Computed values

With RPBE//r2SCAN+rVV10, we obtain for a neutral B atom on Si's site in H-covered 4H-SiC(000-1) (0.98 nm² cell) (remark: r2SCAN+rVV10 missed its lab check) a segregation energy from the sixth atomic layer to the second atomic layer, negative if favourable of -0.34 eV and a ΔE(6→4), negative when favorable of -0.01 eV.